DFT results

1. HCN on Si-terminated CoSi2(111): detailed balance with unit sticking on optB88-vdW//rev-vdW-DF2 (remark: the same calculation in rev-vdW-DF2 missed its lab check on binding energies) base-10 logarithm of the desorption rate constant in s⁻¹ at 200 °C 4.1, base-10 logarithm of the desorption rate constant in s⁻¹ at 300 °C 6.3, base-10 logarithm of the desorption rate constant in s⁻¹ at 400 °C 7.9
2. B-doped wurtzite Ga0.75Sc0.25N with B on 2.08% of cation sites, stress-free, one quasi-random Ga35Sc12BN48 cell: r2SCAN+rVV10 Ga effective coordination number 4.0, average length of bonds to Ga 1.954 Å, Sc effective coordination number 4.0, average length of bonds to Sc 2.075 Å, B effective coordination number 3.9, average length of bonds to B 1.655 Å
3. Σ7 (321)[-111] symmetric tilt grain boundary in bcc Ta: DFT (PBEsol) (remark: not checked against measurements) work of separation 4.51 J/m^2
4. freestanding (001)-oriented tetragonal HfO2 (P42/nmc) thin film with a thickness of 12 cation layers, indexed on a 3.6 × 3.6 × 5.2 Å cell, bare: r2SCAN+rVV10 (remark: not checked against measurements) surface energy (mean of both faces) 1.78 J/m^2, total energy relative to the bulk m-phase (P21/c) 362.9 meV per cation, bulk energy difference ΔE, parent phase minus monoclinic (P21/c) phase 127.8 meV per cation, vacuum-level difference ΔE_vac between the two sides (absolute value) 0.00 eV
5. an extra La atom in amorphous InGaZnO4, charge +3, Fermi level at mid-gap, mean over cells' lowest sites: PBEsol on r2SCAN geometries (remark: not checked against measurements; a learned potential made the glass) solution energy referenced to bulk La -7.98 eV, E_sol vs. isolated La atom -12.72 eV
6. polar orthorhombic (Pca21) ZrO2 with Al on 6.25% of the cation sites and F on 3.12% of the anion sites, stress-free, one quasi-random Zr30Al2O62F2 cell, uniform polarization reversal with oxygen crossing the cation planes, through Pbcm: HSE06 on r2SCAN+rVV10 geometries calculated Eg (at the transition state) 5.50 eV
7. amorphous InGaZnO4 (a-InGaZnO4), O atom (bonded to 1 In, 1 Ga and 1 Zn; to 1 In, 1 Ga and 2 Zn without the defect; 3.12 Å from the defect) at an O vacancy holding one H (charge +1; as H on metal; the missing O was bonded to 2 In and 1 Zn; nearest metals In at 2.1 Å, In at 2.1 Å, Zn at 2.3 Å, Ga at 2.9 Å and Zn at 3.1 Å): DFT (r2SCAN) (remark: such values missed their lab check; a learned potential made the glass; the structure isn't a minimum in HSE06) nuclear quadrupole coupling constant C_Q of ¹⁷O -3.10 MHz, EFG tensor asymmetry 0.73
8. reaction AlH(Me-amd)* → Al(Me-amd)* + H* on Al-terminated θ-CuAl2(001), Me-amd: N,N'-dimethylacetamidinate: rev-vdW-DF2 (remark: this method missed its lab check) activation energy (Ea) relative to the adsorbed reactant state 0.71 eV